Simulation summary

According to optB88-vdW//rev-vdW-DF2, atomic Br adsorbed on Si/Ti-terminated C54-TiSi2(131) (axes a < b < c) (remark: the same calculation in rev-vdW-DF2 missed its lab check) has an adsorption energy E_ads (negative = bound) of -3.81 eV and a ΔE_form (ref. HBr(g) and H2(g)) of -2.19 eV.
According to PBEsol, Hf-doped rutile TiO2 (1 Hf replacing Ti in 8 formula units) ((101) film clamped to the lattice of MoO2, space group P1, the ideal rutile cell's axes) (remark: not checked against measurements; for one orientation of the dopants) has a lattice parameter a of 4.644 Å, a unit-cell dimension b of 4.846 Å, a c of 2.954 Å, a V/f.u. of 33.21 Å³ and a maximum deviation of the cell angles from 90° of 1.8 degrees.
According to r2SCAN+rVV10, a shorted capacitor of polar (Pca21) ZrO2 (111) between Rh(111) electrodes (6 cation planes thick, fcc Rh strained to fit the film, abrupt single-domain model, polarization counted from cubic fluorite, planes counted from the interface that the polarization points away from) (remark: not checked against measurements) has an out-of-plane polar cation–anion displacement in cation layer 1 of 0.15 Å, an out-of-plane polar cation–anion displacement in cation layer 2 of 0.19 Å, an out-of-plane polar cation–anion displacement in cation layer 3 of 0.18 Å, an out-of-plane polar cation–anion displacement in cation layer 4 of 0.18 Å, an out-of-plane polar cation–anion displacement in cation layer 5 of 0.17 Å and an out-of-plane polar cation–anion displacement in cation layer 6 of 0.23 Å.
At the LAK on r2SCAN geometries level, a Zn atom (bonded to 4 O at 1.93 to 2.04 Å) in amorphous In-Zn-O with In:Zn = 1:2 (defect-free, quenched sample 1) (remark: such values missed their lab check; a learned potential made the glass) shows a ⁶⁷Zn quadrupole coupling C_Q (eQV_zz/h) of 32.7 MHz.